Formula & System & Functional & Remark & Result \\
\hline
beta-Si$_3$N$_4$ & C at the N position (C$_{\mathrm{N}}$), N(2c) site on the threefold axis, neutral charge state, 1 unpaired electron, directionally averaged & r2SCAN + T-matrix and Boltzmann transport & this method missed its lab check; leaves out scattering by the defect's spin or reorientation; this method makes the pure crystal's conductivity far too high; a defect's relative effect may be much too large & threshold defect concentration (lowering the lattice thermal conductivity at 300 K by 10%) 7.7e+19 cm⁻³ \\
substitutional point defect O_N in an unsupported h-BN monolayer & - & DFT-HSE06 & the electrons may not be bound; such values missed their lab check & transition level above valence band (0/-1) 6.61 eV; transition level relative to the vacuum level (0/-1) 0.04 eV \\
monoclinic HfO$_2$ & Ir at the Hf position (Ir$_{\mathrm{Hf}}$), net magnetization 0 μB (q = -1), 1 μB (q = -2) & r2SCAN + one-dimensional multiphonon theory with HSE06 coupling & a lower electronic state was found; one charge is never the lowest (negative U); the carrier changes its orbital on the way; one vibration describes it poorly; from an extrapolated curve; such values missed their lab check badly, and real capture can be far faster & direct multiphonon capture cross-section at 300 K (electron capture at charge -1) 6.4e-24 cm² \\
SiClN(CH$_3$)$_2$* → SiN(CH$_3$)$_2$* + Cl* on the Si-terminated tetragonal WSi$_2$(112) surface & - & r2SCAN+rVV10//rev-vdW-DF2 & the same calculation in rev-vdW-DF2 missed its lab check & activation barrier from the adsorbed reactant 0.51 eV \\
[Co(C$_2$H$_8$N$_2$)(H$_2$O)$_4$]³⁺(aq) & octahedral, singlet, ligand bound by 2 amine N; ligand, in any protonation state: ethylenediamine & B3LYP-D4/C-PCM with 12 explicit outer waters & - & mean bond length from Co to the ligand's amine N 1.939 Å; mean bond length from Co to water 1.945 Å; number of hydrogen bonds donated to the outer waters 9; number of hydrogen bonds accepted from the outer waters 2 \\
otherwise H-covered Si(001)-2×1 & reaction SiH2Cl2(g) → SiH2Cl* + Cl* (dissociative adsorption) at neighbouring atoms of two dimers in one row (bare Si and bare Si), 2.36 nm² cell & r2SCAN+rVV10 & not checked against measurements & adsorption energy before reaction (negative if bound) -0.37 eV; reaction energy (from the separated reactants to the product) -2.52 eV \\
interstitial B at the (211) twin boundary in C11b MoSi2 & most stable site, one solute atom per 0.85 nm² & DFT-r2SCAN & - & shortest B-Si distance from the solute 1.90 Å; shortest B-Mo distance from the solute 2.10 Å; Bader charge of the B solute -1.15 e; Voronoi volume of the B solute 10.8 Å³ \\
Cu (111), bare & reaction MeSH → CH3S* + H* (by C-H scission; MeSH = methanethiol), lateral cell area 0.88 nm², under 10 Pa of gas & transition-state theory on r2SCAN+rVV10 & this method missed its lab check on sticking probabilities; with estimated vibrations & log10 of the prefactor of the reaction from the adsorbed state in s⁻¹ (250 °C) 13.0; log10 of the rate constant of the reaction from the adsorbed state in s⁻¹ (250 °C) 0.3 \\
Al-terminated C15 Al2Ca(100) with a flat, clean surface & (1×1) slab & DFT-r2SCAN & not checked against measurements & fraction of electrons reflected into another band 0.36 \\
the gas-phase ligand exchange HfI4 + Si2H6 → HfHI3 + SiH3SiH2I & - & PBE0-D3(BJ)//ωB97X-D3(BJ) & not checked against measurements & reaction enthalpy at 298 K 110.8 kJ/mol \\
FeSi-type RuSi & C at an interstitial site (C$_{\mathrm{i}}$), μ$_i$ = μ$_i$(pure element) for every species & r2SCAN with HSE06 band edges & an unsure finite-size correction; a lower state may be missing; not checked against measurements & formation energy with Fermi level in mid gap 4.20 eV; most stable charge with Fermi level in mid gap 0.00 e \\
gas-phase reaction SiHMe(OEt)2 → SiMe(OEt) + EtOH & - & ωB97M(2)//PBE0-D3(BJ) & not checked against measurements & reaction enthalpy at 298 K 285.6 kJ/mol \\